At the DFT-r2SCAN level, the Mg-Ti-Ir compound MgTi2Ir2 (P4/mbm) shows a DOS at the Fermi level of 0.61 per eV per atom.
According to DFT-r2SCAN, Hf5SnSb2 (hafnium tin antimonide) (I4/mcm) has a DOS at the Fermi level of 0.58 per eV per atom.
At the DFT-r2SCAN level, MnNi5Al4 (P4/mmm) shows a DOS at the Fermi level of 0.45 per eV per atom.
At the DFT-r2SCAN level, the Mn-Pd-Cu compound MnPdCu2 (Pmmn) shows a DOS at the Fermi level of 0.39 per eV per atom.
At the DFT-r2SCAN level, SmNi9In2 (P4/mbm) shows a DOS at the Fermi level of 0.77 per eV per atom.
According to DFT-r2SCAN, the Mg-Ag-In compound MgAgIn2 (R-3m) has a DOS at the Fermi level of 0.35 per eV per atom.
According to DFT-r2SCAN, the Y-Ti-Pt-Ga compound Y2TiPt4Ga3 (P-4m2) has a DOS at the Fermi level of 0.68 per eV per atom.
At the DFT-r2SCAN level, BaAg2Zn3 (Cmcm) shows a DOS at the Fermi level of 0.46 per eV per atom.
At the DFT-r2SCAN level, HfPtGa6 (R-3m) shows a DOS at the Fermi level of 0.28 per eV per atom.
At the DFT-r2SCAN level, ZrCo6Ge6 (zirconium cobalt germanide) (Immm) shows a DOS at the Fermi level of 0.55 per eV per atom.
At the DFT-r2SCAN level, the Sc-Rh-Cu-Al compound Sc2RhCuAl4 (Amm2) shows a DOS at the Fermi level of 0.42 per eV per atom.
At the DFT-r2SCAN level, MnPd3Sn (C2/c) shows a DOS at the Fermi level of 0.35 per eV per atom.